| formula | space group | case | theory | remark | result |
|---|---|---|---|---|---|
| MeOH adsorbed on α-quartz SiO2(0001) with 9.7 geminal silanols per nm² | - | intact molecule, surface coverage 0.70 nm^-2 | r2SCAN+rVV10 | - | deformation energy of the substrate 0.30 eV; ΔE$_{def}$ of the adsorbate 0.01 eV; interaction energy of the deformed adsorbate and surface -0.96 eV; adsorption energy contribution from nonlocal vdW correlation -0.14 eV; ΔZPE_ads 0.07 eV; harmonic wavenumber of the highest-frequency adsorbate mode 3494 1/cm |
| acetic acid on the clean GaN(10$\bar{1}$0) surface | - | intact molecule, surface coverage 1.01 nm^-2 | rev-vdW-DF2//r2SCAN+rVV10 | not checked against measurements; at best metastable, as a reacted form is lower in r2SCAN+rVV10 | E$_{slab}$+ads − E$_{slab}$ − E$_{ads}$,free -1.36 eV |
| Si(100)-(2×1):Cl with one Cl per dimer atom | - | full inhibitor layer of butanethiol (bound by BuSH + Cl* → C4H9S* + HCl), 1.18 nm² periodic slab, molecular surface concentration 6.8 nm⁻² | rev-vdW-DF2//r2SCAN+rVV10 | r2SCAN+rVV10 missed its lab check on layers' densities and losses; the full layer is unfavourable at 200 °C and 100 Pa; this layer may not form | mean reaction energy per molecule 0.16 eV; reaction energy of re-inserting the least stable molecule into the layer 0.13 eV |
| clean Ru(0001) surface | - | F atom (bonded to 3 Ru of the surface) of the adsorbed product of the step WF6 → WF5* + F*, at a coverage of 0.99/nm² | RPBE ΔSCF on r2SCAN+rVV10 geometries | its lab check passed, but had no case like this; the product may have lower forms | F 1s core-level binding energy relative to E$_{F}$ (calibrated against one experimental peak) 683.15 eV |
| CsCl-type TiRe | - | at the r2SCAN equilibrium geometry | r2SCAN + Boltzmann transport with a constant mean free path | this method missed its lab check | n$_{H}$(295 K) from the magnitude of the mean Hall coefficient 3.65 ×10²² cm⁻³; μ$_{H}$(295 K) per nm of mean free path 2.73 cm2/V·s |
| Ge-Si bond oxidation in an aqueous medium with HO$_{2}$⁻ as the oxidant (SiGe represented by a Ge(SiH$_{3}$)(OH)$_{2}$-SiH$_{3}$ cluster) | - | 2 more waters included explicitly, 1 mol dm⁻³ etchant, oxidation proceeds stepwise | PBE0-D3(BJ)/SMD//B3LYP-D4 | this method missed its lab check | G$_{rel}$ of the reactant complex (RC) at 25 °C, with the infinitely separated reactants set to zero 14.7 kJ mol⁻¹; relative Gibbs energy of TS1 (Ge-O formation, 25 °C, separated reactants taken as zero) 26.5 kJ mol⁻¹; relative free energy ΔG of the adduct IM1 at 25 °C (separated reactants taken as zero) 22.3 kJ mol⁻¹; Gibbs energy of the second transition state relative to the separated reactants (Si-O forms and Ge-O breaks, 25 °C) 37.4 kJ/mol; Gibbs energy of the second intermediate relative to the separated reactants (with the bond whole, 25 °C) 4.0 kJ/mol; relative Gibbs energy of TS3 (Ge-Si scission, 25 °C, separated reactants = 0) 25.5 kJ mol⁻¹ |
| amorphous In-Ga-Zn oxide (In:Ga:Zn = 4:1:1) | - | O atom (neighbours Ga at 1.90 Å (which has 6 O), Zn at 1.96 Å (5 O), In at 2.02 Å (5 O); 3.18 Å from the defect) at an O vacancy (charge +2; the missing O was bonded to 3 In and 1 Zn; nearest metals In at 2.4 Å, In at 2.6 Å, Zn at 2.6 Å, In at 2.7 Å and In at 3.3 Å) | HSE06 ΔSCF on r2SCAN geometries | not checked against measurements; a learned potential made the glass; without the cell's charged background, about 0.2 eV higher per unit of positive charge | ΔE$_{B}$(O 1s) with respect to the pristine-film O average -0.29 eV |
| the gas-phase ligand exchange AlCl3 + Al(CH3)3 → Al(CH3)Cl2 + Al(CH3)2Cl | - | - | ωB97X-D3(BJ) | - | interatomic distance R(Al-C) of the newly created bond in the first product 1.93 Å; Mayer bond order (MBO) of the newly formed Al–C bond in the first product 1.13; q$_{Hirshfeld}$(Al) in product 1 0.56 e; newly formed Al–Cl bond distance in product 2 2.11 Å; BO_Mayer(Al–Cl) of the new bond in product 2 1.14; Hirshfeld charge on Al in the second product 0.58 e |
| clean Mo(110) surface | - | reaction MoOF4 → MoF4* + O* at a full inhibitor layer of butanethiol (bound by BuSH → C4H9S* + ½ H2; 5.9 per nm²), less one molecule per cell,, at a gas pressure of 10 Pa, in a 1.54 nm² simulation cell | transition-state theory on r2SCAN+rVV10 | not checked against measurements; from a constrained structure, not a true saddle; the adsorbed precursor is ionized, so this holds only at about one per cell; the inhibitors move aside, over an unknown barrier; the rate leaves out the wait in a deeper state, so may be far too fast; the top may be a constrained point on the way into the layer; with estimated vibrations | activation energy for reaction out of the adsorbed state from the Arrhenius equation at 400 °C 0.36 eV; log10 of the pre-exponential factor for the reaction from the adsorbed state in s⁻¹ at 400 °C 12.2; log10 of the surface reaction rate constant relative to the adsorbed state, k in s⁻¹, T = 400 °C 9.4 |
| single gas-phase pair of neutral Cu and Ta atoms | - | lowest potential curve found, separated-atom asymptote set to zero | scalar-relativistic MP2 | not checked against measurements; less sure, as one determinant describes the pair poorly | V(r = 0.35 Å) 7520.2 eV; V(r = 0.7 Å) 727.6 eV |
| amorphous oxide with a metal composition of In:Ga:Zn = 1:3:2 | - | Zn atom (neighbours O at 1.90, 1.96, 1.98 and 2.05 Å; nearest metal Zn at 2.84 Å; 4.66 Å from the defect) at interstitial H (charge 0; as H on metal; nearest metals Zn at 1.6 Å, In at 2.2 Å, Ga at 2.5 Å, Ga at 3.1 Å and Ga at 3.2 Å) | LAK on r2SCAN geometries | a learned potential made the glass; the structure isn't a minimum in HSE06; the isotropic part lacks core polarization; this form is never the stable one in HSE06 | a$_{iso}$(⁶⁷Zn) -15.8 MHz; principal ⁶⁷Zn hyperfine coupling constant of smallest magnitude -8.4 MHz; ⁶⁷Zn hyperfine tensor eigenvalue of second-largest magnitude -14.5 MHz; principal ⁶⁷Zn HFCC (largest in magnitude) -24.6 MHz |
| NH$_{2}$⁺ + Ir + 2e⁻ fragmentation channel of gas-phase Ir(NH$_{2}$) under electron ionization | - | - | CCSD(T)//ωB97X-D3(BJ) | not checked against measurements | thermochemical threshold at 0 K 14.23 eV |
| InGaZnO$_{4}$ in the amorphous phase | - | O atom (bonded to 2 Ga and 2 Zn at 1.88 to 2.26 Å), sample 5, generated by quenching, no defect introduced | HSE06 on r2SCAN geometries | such values missed their lab check; a learned potential made the glass | ¹⁷O quadrupole coupling C_Q (eQV_zz/h) -3.53 MHz |
| monoclinic HfO$_{2}$ | - | Mo interstitial defect, spin-polarized, total moment 1 μB at charge state +1 and 0 μB at charge state 0 | DD-r2SCAN | the spin is unsure | mass-weighted displacement ΔQ between charge states +1 and 0 2.54 amu^½ Å; largest atomic displacement between the +1 and 0 charge states 0.14 Å |
| non-crystalline In-Ga oxide of metal composition In:Ga = 1:2 | - | O atom (bonded to 2 In and 1 Ga; 3.97 Å from the defect) at interstitial H (charge -1; as H on metal; nearest metals In at 1.8 Å, Ga at 2.1 Å, Ga at 3.1 Å, Ga at 3.4 Å and Ga at 3.7 Å) | r2SCAN | such values missed their lab check; a learned potential made the glass; usually not the lowest form at this charge | ¹⁷O quadrupole coupling C_Q (eQV_zz/h) 4.28 MHz; quadrupole asymmetry parameter η 0.46 |
| gas-phase dissociative electron attachment e⁻ + Mo(iPrCp)H → Mo(iPrCp) + H⁻ | - | - | B2GP-PLYP-D3(BJ)//ωB97X-D3(BJ) | not checked against measurements; a ground state's spin is unsure | thermochemical threshold at 0 K 2.74 eV |
| O_3≡Si• defect near the SiO$_{2}$/Si(001) interface (model 2) | - | 2.6 Å into the amorphous SiO2 from interface 1, total charge 0, reaction: among the atoms of Si• + HCl, a step that breaks H-Cl and Si-H and forms Si-H and Si-Cl | RPBE | one path at one site in one model; not checked against measurements | initial-state energy, E$_{IS}$, with the lone neutral dangling bond and HCl in the gas phase as the energy zero 0.02 eV; relative energy of the final state (zero: separated neutral dangling bond and HCl gas molecule) 0.99 eV; ΔE of reaction, isolated reactants to isolated products 0.81 eV |
| single sodium atom on free-standing graphene with a triple vacancy | - | activated state for permeation through the membrane | r2SCAN+rVV10 | - | out-of-plane distance from the centre plane of the sheet 0.11 Å; Bader partial charge of sodium 0.84 e; Hirshfeld moment on Na 0.09 μB; total spin magnetic moment 1 μB; distance of closest approach between Na and C atoms 2.03 Å; energy required to deform the sheet 0.78 eV |
| gas-phase dissociative electron attachment e⁻ + Nb(NtBu)Cl3 → NbCl3 + NtBu⁻ | - | - | r2SCAN-D4//ωB97X-D3(BJ) | not checked against measurements; the double hybrid and the other functionals disagree | thermochemical threshold at 0 K 5.29 eV |
| (0001) surface of β-Si$_{3}$N$_{4}$ terminated by OH (6.0 nm⁻²) and NH (6.0 nm⁻²) | - | etch step (*N)2(*NH)Si(OH) + HCl(g) → (*N)2(*NH)SiCl + H2O(g) (HCl replacing OH), supercell cross-section 1.50 nm² | r2SCAN+rVV10 | one edge is a state of the slab's back; the surface is metastable, as it has a lower form | lowest unoccupied eigenvalue of the reacted slab, referenced to the vacuum level, with no gas-phase products present -1.95 eV |
| gas-phase dissociative ionization e⁻ + TiCp2Me2 → TiCpMe2 + Cp⁺ + 2 e⁻ | - | - | ωB97M-V//ωB97X-D3(BJ) | not checked against measurements | thermochemical threshold at 0 K 11.38 eV |
| the gas-phase ion-pair formation e⁻ + RhOBr → RhBr⁺ + O⁻ + e⁻ | - | - | CCSD(T)//ωB97X-D3(BJ) | not checked against measurements; some of this molecule's thresholds have a large triples correction | thermochemical threshold at 0 K 11.24 eV |
| As$_{2}$Se$_{3}$ glass | - | reaction As-Se + H2O → As-OH + H-Se of one molecule with one As-Se bond, at one 2.4 Å bond picked as typical, with the attacked As bonded to 3 Se, and the leaving Se to 1 Se and 1 As at an angle of 97° to the bond | PBE0-D3(BJ) on r2SCAN+rVV10 geometries | barely checked against measurements; a learned potential made the glass; probably about 0.2 eV too low, to judge by coupled cluster on molecules | TS energy (relative to the isolated molecule and bare glass) 1.27 eV; activation energy E$_{a}$ from the lowest-energy pre-reaction state at the bond 1.78 eV |
| HfSi$_{2}$ | Cmcm | Si vacancy, lowest among the forms found for sites of Wyckoff multiplicity 4 and point symmetry m2m | RPBE + dilute-defect thermodynamics | the same calculation in r2SCAN missed its lab check on diffusion in compounds | effective defect formation energy E$_{f}$,eff from the local Arrhenius slope of concentration at 300 °C, stoichiometric compound 0.57 eV; apparent defect formation energy at 300 °C, 0.2 at.% excess Hf 0.00 eV; apparent defect formation energy at 300 °C, 0.2 at.% excess Si 0.85 eV |
| gaseous SbH2⁻ | - | singlet, anion of: antimony dihydride | ωB97X-D3(BJ) | - | Hirshfeld charge of the antimony atom -0.74 e; Hirshfeld net atomic charge on each hydrogen -0.13 e |
| β-Ga2O3 | C2/m | interstitial C, charge +3, spin 1/2, about Cs symmetry, nucleus: O with 1 C at 1.37 Å and 2 Ga at 1.97 to 2.15 Å, 1.37 Å from the atom with the most spin, mean of 2 alike | HSE06 | this charge is never the stable one | oxygen-17 hyperfine interaction tensor eigenvalue closest to zero -11.0 MHz; ¹⁷O HFC principal value A$_{ii}$ (second largest in magnitude) -12.3 MHz; ¹⁷O principal hyperfine coupling constant (largest in magnitude) -66.0 MHz; core spin-polarisation contribution to A$_{iso}$(¹⁷O) 12.7 MHz |
| the reaction AlF* → Al* + F* on Al/Rh-terminated RhAl(110) | - | - | rev-vdW-DF2 | this method puts whole depositions too far uphill | ΔE of reaction with adsorbates at infinite separation 1.41 eV |
| amorphous TiO2 with 4.1 OH per nm² | - | reaction [C4H12NSi]* + Ru(tmm)(CO)3 → [C4H12NSi]Ru(tmm)(CO)2* + CO (Ru(tmm)(CO)3 = tricarbonyl(trimethylenemethane)ruthenium) at a full inhibitor layer of bis(dimethylamino)dimethylsilane (bound by SiMe2(NMe2)2 + H* → SiC4H12N* + C2H7N; 2.0 per nm²), less one molecule per cell,, 1.46 nm² cell, gas at 10 Pa | transition-state theory on optB88-vdW//r2SCAN+rVV10 | not checked against measurements; an unconfirmed saddle; one patch of a glass that a learned potential made; with estimated vibrations | log10 of the net rate per site in s⁻¹ at 150 °C, for this reaction in the absence of competing ones -16.1; log10 of the net rate per site in s⁻¹ at 250 °C, for this reaction in the absence of competing ones -13.2; log10 of the net rate per site in s⁻¹ at 350 °C, for this reaction in the absence of competing ones -11.2 |
| pristine NiSi(010) in the Pnma setting with b as the smallest lattice parameter | - | Si atom (bonded to O and 3 C) of intact adsorbed SiMe3(OMe), at a coverage of 0.89/nm² | RPBE ΔSCF on r2SCAN+rVV10 geometries | not checked against measurements; the thin slab distorts; the surface is metastable, as it has a lower form; the hole is probably overscreened in this small cell | core-level Si 2p3/2 binding-energy shift (relative to Si bonded to O and 3 C in gaseous SiMe3(OMe), after adding the adsorbate-free surface's work function) 0.40 eV |
| 4H-SiC | P6$_{3}$mc | Si-site Ge, 4H phase, 1×10^20 cm^-3 neutral defects on hexagonal Si sites, relaxation time approximation at 300 K | HSE06 (partly with r2SCAN force constants) + T-matrix and Boltzmann transport | the same calculation in r2SCAN missed its lab check | frequency below which phonons carry 50% of the heat 3.0 THz; Λ$_{ph}$ at 50% cumulative κ$_{ph}$ 1200 nm |
| the reaction Co(EtCp)2* → Co(cyclo[C(CHCH3)CHCHCHCH])(EtCp)* + H* on Co(0001) | - | - | rev-vdW-DF2 | this method puts whole depositions too far uphill | ΔE of reaction with adsorbates at infinite separation -0.74 eV |
| H interstitial near the Al$_{2}$O$_{3}$/GaN(0001) interface | - | 5.1 Å into GaN from interface 2, N face (000$\bar{1}$) of GaN against Al$_{2}$O$_{3}$, bonded to 1 N at charge +1 and to 3 Ga at charge -1 | TASK | one site in one model; one charge is only metastable; the same calculation in HSE06 missed its lab check | thermodynamic charge transition level ε(+1/0) referenced to the GaN valence band maximum 3.53 eV |